## decomposition of surface-bound BH2 to surface-bound BH and hydrogen adatom on Mo(111)
rev-vdW-DF2 results
remark: not checked against measurements
energy change of the surface reaction, each species adsorbed on its own: 0.14 eV

## decomposition of surface-bound CH3CNHC to surface-bound CH3CNC and hydrogen adatom on Ru(0001)
rev-vdW-DF2 results
remark: not checked against measurements
energy change of the surface reaction, each species adsorbed on its own: -0.15 eV